Calculated properties

We ran DFT-LDA on ordered Ir$_3$Li$_3$ZnSn$_{0.5}$Ge$_{0.5}$ [Fmm2, orthorhombic] and found that its mass density is 11.81 g/cm³, its nearest-neighbor distance averaged over all atoms is 2.545 Å, its a is 8.464 Å, its length of lattice vector b is 10.81 Å, its unit-cell edge length c is 9.317 Å and its avg. NN distance at the Ir site (12 neighbors) is 2.658 Å.